DFT results

According to r2SCAN meta-GGA, Co$_4$Nb$_4$Si$_7$(301) (No. 139) (spin-unpolarized) has a surface energy of 2.4 J m⁻². At the r2SCAN meta-GGA level, Zn$_{10}$LaCa(013) (No. 47) shows a surface energy of 1.1 J m⁻². At the r2SCAN meta-GGA level, Mn$_2$YO$_6$(11$\bar{2}$2) (No. 162) shows a surface energy of 1.1 J m⁻². According to r2SCAN meta-GGA, ordered Rb$_{0.8}$Na$_{0.2}$TaO$_3$(011) (No. 6) has a surface energy of 0.9 J m⁻².